Relaxed structures from a DFT study of Tl on Si's site at the 30° Shockley partial in Si (Fd-3m)

They can include metastable forms and reference structures, such as a clean host or a free molecule. Learned potentials proposed many of the starting structures, and made any amorphous part.

The defect in the dipole's cell (Si575Tl, charge +1), relaxed in r2SCAN:
576
Lattice="20.5541 -18.8822 0.9265 19.5229 18.8822 -0.7957 0 0 15.3992" pbc="T T T"
Si 11.992 9.023 -0.316
Si 27.565 9.824 -0.267
Si 16.497 5.887 -0.152
Si 25.38 6.673 -0.182
Si 25.359 9.023 -0.188
Si 14.23 9.807 -0.199
Si 14.257 12.175 -0.174
Si 21.016 2.741 -0.053
Si 16.548 3.53 -0.087
Si 23.224 3.531 -0.081
Si 23.171 5.884 -0.131
Si 18.722 6.667 -0.125
Si 18.703 9.024 -0.139
Si 20.926 9.805 -0.136
Si 20.936 12.163 -0.106
Si 23.155 12.948 -0.134
Si 16.498 12.953 -0.111
Si 23.192 15.305 -0.066
Si 16.56 15.314 -0.035
Si 18.802 16.106 -0.016
Si 12.377 -0.413 0.14
Si 14.549 0.386 0.067
Si 21.117 0.387 0.054
Si 25.757 -2.745 0.236
Tl 30.367 -3.405 0.328
Si 12.419 -2.78 0.266
Si 28.07 -6.714 0.4
Si 10.286 -6.036 0.435
Si 10.281 -3.727 0.435
Si 30.305 -5.99 0.537
Si 8.046 -6.726 0.553
Si 5.875 -2.774 0.669
Si 5.953 -0.394 0.847
Si 32.775 -2.643 0.896
Si 3.787 0.408 0.942
Si 39.555 -0.41 1.071
Si 37.364 0.4 1.127
Si 4.063 2.761 1.165
Si 6.331 3.525 1.245
Si 32.893 -0.33 1.312
Si 6.375 5.888 1.321
Si 33.122 3.61 1.437
Si 33.136 5.949 1.482
Si 8.624 6.638 1.522
Si 30.914 2.868 1.649
Si 28.701 6.717 1.606
Si 28.686 9.056 1.63
Si 10.883 9.804 1.603
Si 9.184 -0.626 1.715
Si 10.948 2.692 1.68
Si 13.135 5.875 1.682
Si 26.504 5.9 1.73
Si 15.354 9.028 1.739
Si 24.25 9.8 1.747
Si 24.349 2.746 1.842
Si 13.172 3.512 1.762
Si 26.547 3.546 1.776
Si 19.84 5.882 1.808
Si 15.365 6.666 1.759
Si 22.057 6.664 1.795
Si 22.034 9.018 1.785
Si 17.586 9.808 1.784
Si 24.251 12.149 1.773
Si 17.604 12.169 1.815
Si 19.833 12.952 1.829
Si 28.846 -0.365 1.93
Si 24.476 0.391 1.926
Si 17.677 2.744 1.86
Si 19.894 3.526 1.863
Si 19.888 15.31 1.905
Si 22.112 16.106 1.882
Si 15.594 -0.401 2.04
Si 22.271 -0.4 1.969
Si 11.243 0.366 2.037
Si 17.799 0.39 2
Si 17.966 -16.113 2.101
Si 20.191 -15.32 2.081
Si 20.173 -3.535 2.108
Si 15.721 -2.756 2.127
Si 22.389 -2.753 2.111
Si 20.241 -12.962 2.155
Si 15.825 -12.156 2.208
Si 22.47 -12.181 2.17
Si 15.822 -9.807 2.232
Si 22.485 -9.82 2.199
Si 18.038 -9.026 2.194
Si 24.717 -9.045 2.243
Si 18.015 -6.673 2.18
Si 24.708 -6.68 2.22
Si 13.569 -5.907 2.244
Si 20.232 -5.891 2.169
Si 13.524 -3.553 2.192
Si 26.885 -3.531 2.218
Si 11.386 -9.065 2.349
Si 26.941 -5.899 2.298
Si 9.167 -2.885 2.326
Si 30.914 0.606 2.265
Si 29.199 -9.864 2.403
Si 11.373 -6.727 2.371
Si 29.045 -2.651 2.444
Si 31.457 -6.709 2.48
Si 6.939 -5.958 2.498
Si 6.958 -3.619 2.544
Si 33.699 -5.912 2.669
Si 7.255 0.363 2.697
Si 33.807 -3.546 2.778
Si 36.054 -2.776 2.852
Si 2.719 -0.407 2.859
Si 0.528 0.399 2.916
Si 36.308 -0.417 3.053
Si 34.157 0.422 3.162
Si 7.476 2.702 3.153
Si 34.214 2.791 3.324
Si 32.03 6.717 3.426
Si 9.746 3.427 3.538
Si 29.796 3.714 3.539
Si 9.752 5.817 3.48
Si 29.79 6.025 3.541
Si 11.998 9.004 3.548
Si 11.99 6.629 3.588
Si 27.579 9.81 3.582
Si 14.315 2.734 3.728
Si 27.651 2.784 3.705
Si 16.491 5.884 3.7
Si 23.18 5.884 3.717
Si 18.717 6.666 3.725
Si 25.391 6.675 3.664
Si 18.702 9.024 3.71
Si 25.365 9.026 3.66
Si 14.23 9.806 3.656
Si 20.926 9.807 3.713
Si 14.251 12.177 3.68
Si 20.942 12.165 3.742
Si 16.495 12.95 3.747
Si 23.164 12.951 3.714
Si 27.701 0.416 3.833
Si 21.024 2.743 3.795
Si 16.54 3.525 3.765
Si 23.232 3.529 3.766
Si 16.577 15.309 3.843
Si 23.215 15.309 3.779
Si 18.953 -0.396 3.915
Si 25.532 -0.401 3.892
Si 14.436 0.384 3.947
Si 21.157 0.39 3.891
Si 18.806 16.105 3.852
Si 21.276 -16.116 4.001
Si 23.518 -15.323 4.023
Si 19.052 -2.75 4.024
Si 12.223 -0.43 4.046
Si 16.895 -15.302 4.051
Si 23.576 -12.963 4.098
Si 16.924 -12.949 4.116
Si 19.141 -12.168 4.089
Si 19.146 -9.813 4.117
Si 21.368 -9.034 4.12
Si 21.347 -6.678 4.103
Si 16.902 -5.893 4.106
Si 23.572 -5.9 4.13
Si 16.845 -3.54 4.05
Si 23.504 -3.543 4.065
Si 12.411 -2.776 4.122
Si 25.717 -2.752 4.106
Si 25.817 -12.19 4.162
Si 12.507 -9.833 4.245
Si 25.842 -9.822 4.182
Si 14.713 -9.03 4.166
Si 14.691 -6.68 4.157
Si 28.092 -6.665 4.249
Si 28.083 -9.046 4.3
Si 10.243 -5.916 4.292
Si 30.33 -5.848 4.35
Si 10.222 -3.555 4.298
Si 30.354 -3.453 4.295
Si 8.043 -6.725 4.405
Si 5.917 -2.793 4.511
Si 6.133 -0.431 4.635
Si 32.642 -2.726 4.666
Si 3.925 0.391 4.746
Si 30.944 0.611 4.717
Si 32.999 -0.395 5.036
Si 39.503 -0.408 4.964
Si 37.311 0.4 5.034
Si 4.084 2.755 5.005
Si 6.346 3.518 5.077
Si 6.385 5.887 5.161
Si 33.135 3.622 5.263
Si 33.14 5.957 5.331
Si 30.936 2.864 5.372
Si 8.63 6.643 5.365
Si 10.874 9.837 5.433
Si 10.921 2.677 5.546
Si 13.128 5.858 5.541
Si 28.698 6.721 5.503
Si 28.686 9.059 5.502
Si 13.158 3.493 5.62
Si 26.538 3.553 5.632
Si 26.498 5.906 5.588
Si 15.359 6.657 5.611
Si 22.058 6.665 5.64
Si 15.354 9.021 5.59
Si 22.033 9.018 5.632
Si 17.587 9.802 5.635
Si 24.248 9.8 5.594
Si 24.247 12.148 5.626
Si 28.991 -0.359 5.676
Si 17.68 2.746 5.705
Si 24.343 2.747 5.699
Si 19.895 3.529 5.708
Si 19.841 5.884 5.654
Si 17.609 12.162 5.665
Si 19.839 12.949 5.677
Si 22.129 16.107 5.726
Si 15.628 -0.402 5.844
Si 22.247 -0.4 5.845
Si 17.823 0.393 5.819
Si 24.445 0.391 5.818
Si 19.906 15.307 5.754
Si 20.186 -15.317 5.94
Si 17.96 -16.113 5.963
Si 20.239 -12.959 6.008
Si 22.467 -12.174 6.023
Si 22.487 -9.814 6.049
Si 18.038 -9.025 6.047
Si 18.012 -6.673 6.035
Si 20.228 -5.891 6.022
Si 13.528 -3.557 6.039
Si 20.164 -3.537 5.964
Si 26.918 -3.513 6.048
Si 15.724 -2.756 5.967
Si 22.376 -2.753 5.971
Si 11.088 0.346 5.988
Si 15.828 -12.152 6.054
Si 15.822 -9.804 6.083
Si 24.721 -9.035 6.095
Si 24.714 -6.671 6.068
Si 13.574 -5.91 6.086
Si 26.949 -5.882 6.144
Si 29.155 -2.691 6.137
Si 11.386 -9.068 6.175
Si 11.377 -6.731 6.172
Si 29.201 -9.856 6.251
Si 31.445 -6.659 6.319
Si 9.142 -2.874 6.303
Si 6.933 -5.96 6.352
Si 6.942 -3.622 6.423
Si 33.69 -5.899 6.525
Si 33.732 -3.529 6.613
Si 7.091 0.394 6.649
Si 35.997 -2.765 6.684
Si 2.783 -0.406 6.659
Si 0.59 0.399 6.729
Si 36.159 -0.4 6.94
Si 9.141 -0.623 6.96
Si 7.447 2.723 7.022
Si 33.95 0.422 7.053
Si 34.161 2.785 7.172
Si 9.744 5.827 7.332
Si 32.03 6.72 7.276
Si 9.731 3.439 7.393
Si 29.852 3.548 7.374
Si 29.831 5.908 7.384
Si 11.982 6.647 7.431
Si 11.989 9.028 7.385
Si 27.565 9.825 7.432
Si 27.66 2.77 7.544
Si 16.498 5.888 7.549
Si 25.377 6.68 7.514
Si 25.358 9.028 7.508
Si 14.229 9.81 7.502
Si 14.253 12.179 7.526
Si 27.85 0.422 7.615
Si 14.331 2.73 7.574
Si 21.013 2.743 7.644
Si 16.548 3.53 7.613
Si 23.22 3.532 7.616
Si 23.169 5.886 7.566
Si 18.723 6.666 7.575
Si 18.704 9.023 7.563
Si 20.927 9.805 7.564
Si 20.937 12.162 7.596
Si 23.156 12.948 7.567
Si 16.496 12.952 7.589
Si 23.199 15.304 7.635
Si 25.637 -0.395 7.715
Si 21.112 0.389 7.749
Si 16.558 15.313 7.666
Si 18.802 16.106 7.685
Si 21.293 -16.115 7.845
Si 12.377 -0.413 7.84
Si 18.909 -0.397 7.774
Si 14.55 0.384 7.767
Si 16.863 -15.316 7.904
Si 23.532 -15.324 7.864
Si 23.583 -12.964 7.942
Si 19.132 -12.174 7.94
Si 16.83 -3.538 7.902
Si 23.527 -3.535 7.903
Si 19.033 -2.751 7.874
Si 25.753 -2.747 7.938
Si 16.91 -12.958 7.968
Si 25.824 -12.194 8.007
Si 19.146 -9.816 7.967
Si 25.845 -9.824 8.03
Si 14.705 -9.033 8.018
Si 21.37 -9.033 7.97
Si 14.68 -6.683 8.01
Si 21.353 -6.675 7.951
Si 16.89 -5.892 7.958
Si 23.579 -5.894 7.978
Si 12.419 -2.78 7.965
Si 12.491 -9.817 8.097
Si 28.084 -9.043 8.148
Si 28.088 -6.661 8.1
Si 10.286 -6.035 8.134
Si 10.281 -3.727 8.134
Si 30.331 -3.446 8.128
Si 30.323 -5.837 8.208
Si 8.046 -6.726 8.252
Si 5.88 -2.773 8.369
Si 32.598 -2.716 8.538
Si 5.955 -0.393 8.546
Si 3.791 0.41 8.642
Si 39.553 -0.408 8.771
Si 37.361 0.397 8.828
Si 4.066 2.764 8.865
Si 6.333 3.529 8.943
Si 32.824 -0.375 8.989
Si 6.377 5.894 9.019
Si 33.117 3.61 9.137
Si 33.135 5.949 9.182
Si 8.626 6.646 9.219
Si 30.907 2.879 9.345
Si 28.699 6.721 9.304
Si 28.686 9.058 9.329
Si 10.873 9.839 9.284
Si 9.185 -0.627 9.415
Si 10.948 2.691 9.379
Si 13.136 5.873 9.377
Si 26.499 5.911 9.423
Si 15.353 9.031 9.439
Si 24.25 9.799 9.447
Si 24.344 2.749 9.537
Si 13.172 3.51 9.46
Si 26.537 3.563 9.463
Si 19.84 5.881 9.508
Si 15.364 6.667 9.459
Si 22.057 6.663 9.495
Si 22.035 9.017 9.485
Si 17.585 9.809 9.484
Si 24.252 12.149 9.473
Si 17.602 12.169 9.516
Si 19.833 12.952 9.529
Si 28.83 -0.37 9.622
Si 24.467 0.393 9.618
Si 17.677 2.743 9.56
Si 19.893 3.526 9.563
Si 19.894 15.309 9.599
Si 22.117 16.107 9.58
Si 15.595 -0.402 9.74
Si 22.263 -0.398 9.662
Si 11.244 0.366 9.737
Si 17.799 0.39 9.7
Si 17.966 -16.116 9.801
Si 20.191 -15.32 9.781
Si 20.163 -3.536 9.802
Si 15.72 -2.756 9.829
Si 22.374 -2.753 9.799
Si 20.241 -12.962 9.854
Si 15.822 -12.157 9.907
Si 22.47 -12.179 9.869
Si 15.821 -9.807 9.931
Si 22.486 -9.819 9.897
Si 18.036 -9.027 9.894
Si 24.719 -9.041 9.944
Si 18.014 -6.674 9.879
Si 24.707 -6.678 9.919
Si 13.569 -5.906 9.944
Si 20.23 -5.892 9.868
Si 13.523 -3.553 9.892
Si 26.896 -3.526 9.902
Si 11.385 -9.062 10.049
Si 26.938 -5.89 9.997
Si 9.169 -2.885 10.027
Si 29.121 -2.701 9.967
Si 30.89 0.62 9.954
Si 29.199 -9.854 10.102
Si 11.373 -6.725 10.071
Si 31.445 -6.657 10.173
Si 6.941 -5.958 10.198
Si 6.961 -3.619 10.245
Si 33.694 -5.903 10.371
Si 7.257 0.364 10.397
Si 33.739 -3.537 10.454
Si 36.011 -2.773 10.523
Si 2.721 -0.407 10.558
Si 0.53 0.399 10.613
Si 36.288 -0.419 10.746
Si 34.12 0.381 10.845
Si 7.477 2.703 10.851
Si 34.199 2.764 11.013
Si 32.027 6.721 11.124
Si 9.746 3.429 11.236
Si 29.791 3.721 11.236
Si 9.751 5.819 11.176
Si 29.787 6.029 11.24
Si 11.995 9.013 11.226
Si 11.988 6.635 11.276
Si 27.58 9.81 11.283
Si 14.316 2.734 11.427
Si 27.638 2.801 11.384
Si 16.492 5.884 11.399
Si 23.181 5.884 11.416
Si 18.718 6.665 11.425
Si 25.391 6.676 11.365
Si 18.702 9.024 11.41
Si 25.366 9.026 11.361
Si 14.226 9.814 11.354
Si 20.926 9.806 11.413
Si 14.243 12.187 11.387
Si 20.942 12.165 11.442
Si 23.164 12.95 11.414
Si 16.489 12.954 11.445
Si 27.665 0.447 11.487
Si 21.024 2.743 11.495
Si 16.541 3.525 11.465
Si 23.232 3.529 11.466
Si 16.563 15.314 11.514
Si 23.215 15.308 11.479
Si 18.799 16.106 11.535
Si 18.953 -0.396 11.614
Si 25.51 -0.395 11.587
Si 14.437 0.384 11.648
Si 21.157 0.389 11.591
Si 21.278 -16.115 11.699
Si 16.882 -15.315 11.747
Si 23.519 -15.322 11.722
Si 23.491 -3.544 11.741
Si 19.053 -2.751 11.724
Si 12.224 -0.429 11.746
Si 16.917 -12.958 11.814
Si 23.576 -12.963 11.797
Si 19.136 -12.174 11.787
Si 19.143 -9.816 11.815
Si 21.366 -9.036 11.818
Si 21.347 -6.679 11.802
Si 16.902 -5.893 11.806
Si 23.572 -5.901 11.828
Si 16.846 -3.54 11.751
Si 12.412 -2.776 11.823
Si 25.697 -2.748 11.769
Si 25.818 -12.189 11.861
Si 12.507 -9.831 11.944
Si 25.843 -9.822 11.882
Si 14.713 -9.029 11.866
Si 14.692 -6.679 11.856
Si 28.089 -6.663 11.948
Si 30.328 -3.441 11.941
Si 28.083 -9.043 12
Si 10.243 -5.915 11.992
Si 10.222 -3.555 11.999
Si 8.044 -6.726 12.105
Si 30.322 -5.834 12.063
Si 5.917 -2.793 12.21
Si 6.133 -0.432 12.334
Si 32.614 -2.731 12.376
Si 3.925 0.39 12.445
Si 30.927 0.619 12.407
Si 32.975 -0.401 12.743
Si 39.498 -0.409 12.656
Si 37.305 0.398 12.725
Si 4.083 2.753 12.704
Si 6.345 3.516 12.776
Si 6.383 5.883 12.86
Si 33.132 3.62 12.953
Si 33.14 5.956 13.025
Si 30.932 2.868 13.068
Si 8.629 6.64 13.063
Si 10.88 9.821 13.121
Si 10.92 2.678 13.245
Si 13.126 5.865 13.233
Si 28.698 6.721 13.205
Si 28.686 9.058 13.203
Si 28.936 -0.307 13.318
Si 13.156 3.497 13.316
Si 26.541 3.55 13.329
Si 26.499 5.902 13.289
Si 15.358 6.659 13.309
Si 22.059 6.663 13.341
Si 15.352 9.023 13.286
Si 22.034 9.017 13.332
Si 17.585 9.804 13.333
Si 24.249 9.798 13.296
Si 24.247 12.146 13.327
Si 17.682 2.745 13.406
Si 24.343 2.747 13.4
Si 19.897 3.527 13.409
Si 19.842 5.883 13.354
Si 17.607 12.165 13.362
Si 19.837 12.95 13.375
Si 19.895 15.308 13.445
Si 22.122 16.107 13.422
Si 15.63 -0.402 13.545
Si 22.245 -0.401 13.547
Si 17.826 0.392 13.521
Si 24.441 0.393 13.518
Si 20.184 -15.319 13.637
Si 17.957 -16.115 13.658
Si 20.237 -12.961 13.706
Si 22.465 -12.176 13.721
Si 22.485 -9.816 13.747
Si 18.039 -9.026 13.746
Si 18.014 -6.672 13.734
Si 20.231 -5.892 13.722
Si 13.531 -3.557 13.74
Si 20.171 -3.536 13.662
Si 26.862 -3.511 13.707
Si 15.727 -2.756 13.669
Si 22.386 -2.755 13.664
Si 29.029 -2.612 13.67
Si 11.088 0.347 13.687
Si 15.827 -12.153 13.752
Si 15.823 -9.805 13.782
Si 24.717 -9.039 13.795
Si 24.716 -6.674 13.768
Si 13.574 -5.91 13.786
Si 26.949 -5.883 13.844
Si 11.386 -9.068 13.875
Si 11.377 -6.731 13.872
Si 29.2 -9.861 13.95
Si 31.444 -6.683 14.02
Si 9.141 -2.874 14.004
Si 6.933 -5.96 14.052
Si 6.941 -3.623 14.123
Si 33.681 -5.89 14.237
Si 33.756 -3.516 14.316
Si 7.09 0.393 14.349
Si 36.016 -2.762 14.367
Si 2.78 -0.407 14.356
Si 0.585 0.395 14.425
Si 36.163 -0.398 14.635
Si 9.14 -0.623 14.659
Si 33.958 0.439 14.743
Si 7.447 2.722 14.721
Si 34.165 2.797 14.863
Si 9.744 5.827 15.031
Si 32.031 6.716 14.974
Si 9.73 3.439 15.093
Si 29.854 3.541 15.078
Si 29.832 5.904 15.085
Si 11.983 6.643 15.13
Si 27.662 2.764 15.247
Si 27.846 0.414 15.314
Si 14.329 2.734 15.273
Si 25.633 -0.395 15.416
Si 21.287 -16.12 15.542
Si 18.912 -0.398 15.477
Si 16.867 -15.312 15.6
Si 23.525 -15.332 15.562
Si 23.574 -12.976 15.641
Si 19.135 -12.172 15.639
Si 16.836 -3.538 15.603
Si 23.531 -3.535 15.607
Si 19.043 -2.752 15.575
Si 16.913 -12.955 15.666
Si 25.813 -12.215 15.706
Si 25.827 -9.853 15.728
Si 19.147 -9.815 15.666
Si 14.707 -9.034 15.717
Si 21.371 -9.033 15.67
Si 14.681 -6.683 15.709
Si 21.356 -6.674 15.651
Si 16.892 -5.893 15.657
Si 23.582 -5.894 15.678
Si 12.492 -9.819 15.795
Si 28.056 -9.081 15.849
